Task: estimate the DFT (r2SCAN) result for SrOs2O6 (space group R32).
Answer: computed bandgap 0.49 eV

Task: estimate the r2SCAN+rVV10 result for Bi4Fe2O9 (space group R3).
Answer: computed bandgap 1.73 eV

Q: What does DFT (r2SCAN) give for Zn3Hf4N4 (space group P3m1) (spin-unpolarized)?
A: The computed bandgap is 0.00 eV.

Q: What does r2SCAN+rVV10 give for BiRuTaO7 (space group P-1)?
A: The computed bandgap is 0.34 eV.

Q: What does DFT (r2SCAN) give for SrSnC (space group Ama2)?
A: The computed bandgap is 0.00 eV.

Task: estimate the DFT (r2SCAN) result for MnCu7Al2Si2 (space group P2/c).
Answer: computed bandgap 0.00 eV

Q: What does DFT (PBEsol) give for Ni3Pd13Te2 (space group C2/m)?
A: The computed bandgap is 0.00 eV.

Task: estimate the hybrid DFT (HSE06) result for BaSiF6 (space group R-3m).
Answer: computed bandgap 10.17 eV

Q: What does DFT (r2SCAN) give for GaBN2 (space group Pna21)?
A: The computed bandgap is 4.56 eV.

Q: What does DFT (r2SCAN) give for rock salt VC (space group Fm-3m) (spin-unpolarized)?
A: The computed bandgap is 0.00 eV.
In experiments on VC (NaCl type, Fm-3m), the band gap is 0 eV (a metal, no gap).

Q: What does DFT (r2SCAN) give for Ti2MnFeRu4 (space group P4/mmm)?
A: The computed bandgap is 0.00 eV.

Task: estimate the hybrid DFT (HSE06) result for CaIrO4 (space group P2/c).
Answer: computed bandgap 2.07 eV

Task: estimate the r2SCAN+rVV10 result for Co2GaTaS6 (space group P63/mmc).
Answer: computed bandgap 0.00 eV

Q: What does hybrid DFT (HSE06) give for FeIn2Te4 (space group Cm)?
A: The computed bandgap is 1.30 eV.

Task: estimate the hybrid DFT (HSE06) result for ordered Ba0.375Sr0.125Ca0.5ReO3 (space group Pmm2).
Answer: computed bandgap 2.49 eV

Task: estimate the HSE06+D3 result for Bi4Te5 (space group R3m) (remark: without spin-orbit coupling).
Answer: computed bandgap 0.50 eV

Task: estimate the hybrid DFT (HSE06) result for Sc2MoO5 (space group P4/m).
Answer: computed bandgap 1.46 eV

Q: What does r2SCAN+rVV10 give for Si3BC3S (space group P-3m1)?
A: The computed bandgap is 1.33 eV.

Task: estimate the DFT (r2SCAN) result for PrCo2As2 (space group I4/mmm) (remark: 4f levels left out).
Answer: computed bandgap 0.00 eV

Q: What does r2SCAN+rVV10 give for ScWAs3 (space group P1)?
A: The computed bandgap is 0.00 eV.

Q: What does DFT (r2SCAN) give for MoO (space group I4/mmm)?
A: The computed bandgap is 0.68 eV.

Task: estimate the DFT (r2SCAN) result for CrB2C2 (space group Pnnm).
Answer: computed bandgap 0.00 eV

Q: What does hybrid DFT (HSE06) give for ordered K0.5Na0.5Mn2AsTe (space group Amm2)?
A: The computed bandgap is 1.52 eV.

Task: estimate the DFT (r2SCAN) result for Ag3Sn6As (space group R3m).
Answer: computed bandgap 0.00 eV